compound & case & theory & remark & result \\
\hline
the gas-phase reaction AlI3 + H2O → AlI2(OH) + HI & - & PBE0-D3(BJ) & not checked against measurements; the saddle lies below the separated products; the reactants first form a complex; the barrier from the reactants' complex may be much higher & activation enthalpy at 298 K (one step, from separated reactants) -6.4 kJ/mol; activation entropy at 298 K and 1 bar (one step, from separated reactants) -129 J/(mol K) \\
gas-phase reaction TiF4 + H2S → TiF3(SH) + HF & - & ωB97M-V//PBE0-D3(BJ) & not checked against measurements; the saddle lies below the separated products; the barrier from the reactants' complex may be much higher & activation enthalpy at 298 K (one step, from separated reactants) 84.1 kJ/mol; Gibbs energy of activation at 298 K and 1 bar (one step, from separated reactants) 124 kJ/mol; Gibbs energy of activation at 500 K and 1 bar (one step, from separated reactants) 151 kJ/mol; Gibbs energy of activation at 700 K and 1 bar (one step, from separated reactants) 178 kJ/mol \\
gas-phase reaction Ir(iPr-amd)(CO)2 + NH3 → Ir(NH2)(CO)2 + HiPr-amd & iPr-amd: N,N'-diisopropylacetamidinato & PBE0-D3(BJ) & not checked against measurements; the saddle lies below the separated products; the barrier from the reactants' complex may be much higher & activation enthalpy at 298 K (one step, from separated reactants) 1.0 kJ/mol; activation entropy at 298 K and 1 bar (one step, from separated reactants) -178 J/(mol K) \\
gas-phase ligand exchange Pt(CH3)3Cp + SiH2Cl2 → Pt(CH3)2CpCl + SiH2ClCH3 & - & PW6B95-D3(BJ)//ωB97X-D3(BJ) & not checked against measurements; part of the path wasn't followed, so the barrier may be higher & activation enthalpy at 298 K (from separated reactants, singlet path) 158.5 kJ/mol \\
gas-phase reaction Se(tBu)2 → SeH(tBu) + Me2C=CH2 & - & ωB97M(2)//PBE0-D3(BJ) & not checked against measurements & activation enthalpy at 298 K (one step) 229.2 kJ/mol \\
homogeneous gas-phase silylation step InF$_{3}$ + Si$_{2}$H$_{6}$ → In(SiH$_{3}$)F$_{2}$ + SiH$_{3}$F & - & PBE0-D3(BJ)//ωB97X-D3(BJ) & not checked against measurements & activation enthalpy at 298 K (from separated reactants, singlet path) 4.4 kJ/mol \\
gas-phase conversion of Ru(trimethylenemethane)(CO)$_{2}$ to Ru(NH$_{2}$)$_{2}$(trimethylenemethane)(CO)$_{2}$ by oxidative addition of N$_{2}$H$_{4}$ & tmm: trimethylenemethane & PW6B95-D3(BJ)//ωB97X-D3(BJ) & the same calculation in ωB97M-V missed its lab check on activation energies; spin-contaminated & activation enthalpy at 298 K (from separated reactants, singlet path) 173.6 kJ/mol \\
the gas-phase reaction SiHMe(OEt)2 → SiH2Me(OEt) + MeCHO & - & r2SCAN-D4//PBE0-D3(BJ) & not checked against measurements & activation enthalpy at 298 K (one step) 258.6 kJ/mol \\